{"compound": "Ca3La2Rh2", "space_group": "C2/m", "method": "r2SCAN meta-GGA", "small-sphere absorption in water over the 400–700 nm range [μm²/μm³]": 22, "small-sphere absorption in water over the 700–1350 nm range [μm²/μm³]": 6.8}
{"compound": "CaPd5Ga7", "space_group": "Imm2", "method": "r2SCAN meta-GGA", "small-sphere absorption in water over the 400–700 nm range [μm²/μm³]": 18, "small-sphere absorption in water over the 700–1350 nm range [μm²/μm³]": 4.0}